compound	symmetry	system	functional	remark	result
monoclinic VLaOSe₂	#12	(100) surface, top layer a half-occupied layer of Se, then Se and 2 V	r2SCAN	-	workfunction 5.07 eV
orthorhombic YAsS	#62	interchange of one As atom and one Y atom, charge: 0	r2SCAN	ends as another defect, in which an exchanged atom lies far from the site that it was given	swap energy ΔE_swap for two nearby atoms 4.91 eV
monoclinic Al₂Ca₃P₄	#15	Ca-site vacancy (V_Ca), Wyckoff position 8f (0.12, 0.37, 0.97)	r2SCAN with HSE06 band edges	-	charge-state transition level (-1/-2) referenced to the VBM 0.16 eV; charge-state transition level (-1/-2) under the CBM 1.77 eV
EuCu5	P6/mmm	-	r2SCAN	-	E_form -0.11 eV per atom
Ba3ZnNb2O9	P-3m1	(0001) surface, ending in half a plane of Zn over BaO3, from the bulk band edges	HSE06	-	VBM depth below vacuum 5.30 eV
Sr3YMg4	P4/mmm	(101) surface, ending in Mg over Mg	r2SCAN	-	workfunction 3.23 eV
Fe2(SeO3)3	P63/m	(10-10) surface, ending in O over Se and 2 O	r2SCAN+U	-	surface energy σ 0.41 J/m2
monoclinic Sb₂AsSe	#8	(100) surface, top layer Sb, then Se	r2SCAN+rVV10	-	workfunction 4.12 eV
orthorhombic ScCuSrTe₂S	#63	(130) surface, top layer Cu, then SrS	r2SCAN	-	surface energy σ 0.36 J/m2
luberoite (Pt₅Se₄)	-	interchange of one Pt atom and one Se atom, charge: 0	r2SCAN	-	swap energy ΔE_swap for two nearby atoms 2.16 eV
monoclinic ThSrRb₂S₄	#10	antisite Th on the Sr sublattice (Th_Sr), growth conditions most conducive to defect formation	r2SCAN+rVV10 with HSE06 band edges	further charges may be stable	defect formation energy with E_F halfway between the VBM and CBM -1.98 eV
orthorhombic Ba₂F₅	#72	(010) surface, top layer F, then Ba	r2SCAN	-	surface energy σ 0.37 J/m2
Al₂.₅₃₃Y₁.₄₆₇C₃	#166	disordered solid solution	r2SCAN	The cell didn't keep the structure that is given, since its atoms moved up to 1.5 Å from their sites, so its values are those of a distorted form	enthalpy of mixing 82.9 meV/atom; Ω (regular solution model) 0.625 eV per shared site; calculated density 3.89 g cm⁻³; (V − V_Vegard)/V_Vegard -0.2 %
monoclinic antimony pentafluoride	#15	(100) surface, top layer F, then F and SbF	r2SCAN+rVV10	-	change in distance of the outermost F atoms from the slab midplane on relaxation 0.00 Å
tetragonal ErLiO₂	#141	(101) surface, top layer Li, then O, from the bulk band edges	r2SCAN	4f levels left out	conduction band minimum below the vacuum level 0.86 eV
cubic GaSc₃N	#221	single silicon impurity atom	r2SCAN	it replaces Ga	ΔH_sol at saturation 0.33 eV; misfit volume ΔV -2.5 Å³ per solute atom